Simulation summary

Calculations on the (110) surface of Sc2FeAg (P4/mmm) (6.6 Å film) with WC (remark: doubtful) yield a work function of 3.4 eV. Calculations on the (001) face of orthorhombic IrGe4 (Ccce) (11.4 Å slab) with HSE06 yield a work function of 4.4 eV. With PBEsol, we obtain for a film with its surfaces parallel to the (100) planes of BaPt2Zn4 (thickness ≈ 8 Å, indices referred to the ordered cell, Cd substituted for the outermost Zn) a work function of 3.8 eV. With r2SCAN, we obtain for a film with its surfaces parallel to the (101) planes of V8Pt (~11 Å thick ({310} of the parent cubic lattice), outermost V replaced by Ta) a work function of 3.8 eV. Calculations on the (101) face of tetragonal Sc5IrZn4 (P4/mmm) (12.8 Å slab) with HSE06 yield a work function of 3.4 eV. With PBEsol, we obtain for the (110) surface of Sc4PdGa3 (P4/mmm) (7.0 Å film) a work function of 3.9 eV. Calculations on the (001) face of orthorhombic ScPdGa (Pnma) (7.5 Å slab) with HSE06 yield a work function of 4.3 eV. With LDA, we obtain for the (110) surface of Sc5Co4Cu (P4/mmm) (8.7 Å film) a work function of 4.0 eV. With r2SCAN, we obtain for the (110) face of tetragonal Ta5RhPt4 (P4/mmm) (7.9 Å slab) a work function of 4.6 eV. With r2SCAN, we obtain for the (0001) surface of PtAu8Ag6 (R-3) (11.6 Å film) a work function of 4.9 eV. Calculations on the (001) face of orthorhombic V6W5Mo (Immm) (12.9 Å slab) with r2SCAN yield a work function of 4.8 eV. With WC, we obtain for a film with its surfaces parallel to the (110) planes of CaLaS2 (~12 Å thick ({100} of the parent cubic lattice), outermost Ca replaced by Sr) a work function of 1.8 eV.